Calculated properties

HfPt2Si2 (I4/mmm), neutral V_Si center, 25 atoms per supercell, pure elements as reference
functional: AM05
remark: doubtful: it includes the strain energy of another functional's geometry
defect formation energy: 1.30 eV

Y4PtGa3 (P1), neutral Pt_i center, 32 atoms per supercell, pure elements as reference
functional: r²SCAN+SOC
remark: doubtful: it includes the strain energy of another functional's geometry
defect formation energy: 0.08 eV

Ge10Si5C (P1), neutral V_Ge center (site 10 of 10), 32 atoms per supercell, pure elements as reference
functional: LDA
remark: doubtful: it includes the strain energy of another functional's geometry
defect formation energy: 2.40 eV

B8N3P4As (Pmm2), neutral B_As center, 64 atoms per supercell, pure elements as reference
functional: HSE06
remark: doubtful: it includes the strain energy of another functional's geometry
defect formation energy: 0.65 eV

rutile MnO2, neutral O_i center, 24-atom simulation cell, Mn-rich chemical potentials
functional: PBEsol
defect formation energy: 7.71 eV

In3GaAs4 (P3m1), neutral In_As center (site 1 of 4), 32 atoms per supercell, pure elements as reference
functional: PET-OMAD-S (machine-learned potential)
defect formation energy: 1.94 eV

Sc5Co2Ag (Fmmm), neutral Sc-on-Co antisite, 32-atom cell, from the pure elements
functional: PBEsol
defect formation energy: 2.14 eV

Ba3Al2Sn3 (P2_1/m), neutral Sn_Al center, 32 atoms per supercell, pure elements as reference
functional: r²SCAN+D3(BJ)
remark: doubtful: it includes the strain energy of another functional's geometry
defect formation energy: -0.10 eV

Ta3W2Mo2P7 (P3m1), neutral V_P center (site 1 of 7), 42 atoms per supercell, pure elements as reference
functional: MS-PBEl
remark: doubtful: it includes the strain energy of another functional's geometry
defect formation energy: 3.23 eV

TaPt2 (Immm), neutral H interstitial, 27-atom cell, Ta-rich
functional: PET-MAD-S 1.6 (machine-learned potential)
defect formation energy: 0.59 eV

UPS (P4/nmm), neutral P_S center, 24 atoms per supercell, pure elements as reference
functional: LDA
remark: doubtful: it includes the strain energy of another functional's geometry
defect formation energy: 1.25 eV

MgZnO2 (P2/m), neutral V_O center (next to 1 Mg and 5 Zn), 32 atoms per supercell, pure elements as reference
functional: r²SCAN+D4
defect formation energy: 5.13 eV

VPt12Au3 (P4/mmm), neutral Vac_Pt center (site 5 of 5), 32 atoms per supercell, pure elements as reference
functional: PBEsol
defect formation energy: 0.73 eV

CaLa4Ag5 (P4/mmm), neutral Ca_La center (site 1 of 2), 40 atoms per supercell, pure elements as reference
functional: PBEsol
defect formation energy: -0.13 eV

Sc5Cu2 (C2/c), neutral Cu_Sc center (next to 2 Cu), 28-atom simulation cell, Cu-rich chemical potentials
functional: OFR2
remark: doubtful: it includes the strain energy of another functional's geometry
defect formation energy: 0.46 eV

Be2Zn3SSe4 (Cm), neutral S interstitial, 30-atom cell, from the pure elements
functional: SevenNet-l3i5 (machine-learned potential)
defect formation energy: 1.16 eV